With PBEsol on r²SCAN+rVV10 geometries, we obtain for a perovskite BaZrO3 supercell of 8 formula units with 1 Zr replaced by Ga and 1 H added interstitially (most stable of the arrangements considered, mechanically free, symmetry Pm, pseudocubic a, b, c from shortest to longest) (remark: not checked against measurements; its symmetry isn't settled) a mean Born effective charge Z*aa of Ga of 3.88 e, an average Z*bb(Ga) of 4.02 e, an average c-axis Born charge of gallium of 3.51 e, a mean Born effective charge Z*aa of O of -2.87 e, an average Z*bb(O) of -2.85 e and an average c-axis Born charge of oxygen of -2.82 e.